Computed values

GGA-PBEsol predicts that In2 O5 Sn1 (Cmcm) has an average volume per atom of 14.2 Å³/atom. r2SCAN+rVV10 gives C2 Co1 La1 (Amm2) an average volume per atom of 13.5 Å³/atom.